Simulation summary

crystal & case & functional & remark & interatomic distance between bonded F and Hf atoms [Å] & F–Al bond length to the adsorbate [Å] \\
\hline
fluorinated monoclinic HfO$_2$($\bar{1}$11) with a surface F density of 18.3 × 10¹⁴ cm⁻² & surface F atom (bonded to Hf, and to Al of the adsorbate; 0.1 Å above the adsorbate-free surface's top heavy atom; one of 2 alike) beside reacted AlHMe2 (split into CH3Al (on F) and CH4 (with no bond to the surface)), coverage 0.76 per nm² & r2SCAN+rVV10 & the surface is metastable, as it has a lower form; other products may be lower & 2.15 & 1.75 \\